DFT results

formula	system	theory	remark	¹⁷O QCC (C_Q) [MHz]	EFG asymmetry parameter η
non-crystalline InGaZnO$_{4}$	O atom (bonded to 2 In and 1 Ga; 2.77 Å from the defect) at interstitial H (charge -1; as H on metal; nearest metals Ga at 1.6 Å, Zn at 2.0 Å, Ga at 2.8 Å, In at 3.0 Å and Ga at 3.3 Å)	DFT-r2SCAN	such values missed their lab check; a learned potential made the glass; usually not the lowest form at this charge; includes a lasting rearrangement of the glass	4.32	0.65